First-principles data

## a-InGaZnO$_4$ obtained at a quenching rate of 3 K ps⁻¹, O atom (bonded to 1 In, 1 Ga and 2 Zn at 1.87 to 2.24 Å), pristine structure from quench run 3
r²SCAN results
remark: such values missed their lab check; a learned potential made the glass
¹⁷O quadrupolar coupling constant C_Q: -3.47 MHz
η$_Q$: 0.80